tetragonal MnPd$_{14}$Ga (space group P4/mmm), neutral interstitial H ($\mathrm{H_{i}}$), 32 atoms per supercell, pure elements as reference; DFT (LDA) (remark: doubtful: it includes the strain energy of another functional's geometry); energy of formation: -0.62 eV
tetragonal NpNi$_2$Ge$_2$(100) surface (space group I4/mmm), film 4.0 angstroms in thickness; PBEsol+SOC (remark: not the ground state); density of states N(E) averaged over approximately E$_F$ ± 0.2 eV: 1.585 states/eV per atom; maximum local spin moment: 3.402 Bohr magnetons; maximum on-site orbital magnetic moment (absolute value): 3.865 Bohr magnetons
trigonal LaVN$_2$ (space group P3$_1$), O atom occupying a N lattice site ($\mathrm{O_{N}}$), 1 of 18 replaced; hybrid DFT (HSE06); density of states N(E) averaged over approximately E$_F$ ± 0.4 eV: 0.458 states/eV per atom
TaNb4N5 (space group Cm), O substituting for N (site 4 of 5), 20% O; LDA (VWN); density of states N(E) averaged over approximately E$_F$ ± 0.4 eV: 0.327 states/eV per atom
orthorhombic Fe$_2$GeO$_5$ (space group Cmcm); DFT (r2SCAN); lattice constant a: 3.723 Å; length of lattice vector b: 9.853 Å; unit-cell parameter c: 9.703 Å; calculated density: 4.932 g/cm3; mean nearest-neighbour (NN) spacing: 1.888 Å; minimum interatomic distance: 1.827 Å
NiSiO3 (space group C2/c), (001) surface, 9.7 Å film; optB88-vdW; magnetic moment: 0.40 μB/atom
A15 W$_3$Si, neutral vacancy on the Si sublattice ($\mathrm{V_{Si}}$), 32 atoms/cell; HISS; density of states N(E) averaged over approximately E$_F$ ± 0.4 eV: 0.330 states/eV per atom
tetragonal Nb$_4$Mo$_3$Cr(110) surface (space group P4/mmm), film 11.2 angstroms in thickness; HSE12; WF: 4.60 eV
trigonal Ca$_3$Cu$_2$Mn$_2$As$_4$ (space group P$\bar{3}$m1), neutral vacancy on the As sublattice ($\mathrm{V_{As}}$) (4-fold site), 33 atoms per supercell, pure elements as reference; MACE-MPA-0 (machine-learned potential); energy of formation: 3.22 eV
hexagonal Zr$_6$PdSe$_2$ (space group P$\bar{6}$2m); DFT-PBEsol; ΔH$_f$: -0.80 eV per atom
HfTiSi2O8 (space group Immm); DFT (r2SCAN); lattice constant a: 5.736 Å; length of lattice vector b: 6.268 Å; unit-cell parameter c: 6.424 Å
tetragonal La$_2$Sc$_2$Ge$_2$N (space group I4/mmm), neutral vacancy on the Sc sublattice ($\mathrm{V_{Sc}}$), 35 atoms per supercell, pure elements as reference; DFT (r2SCAN); energy of formation: 2.55 eV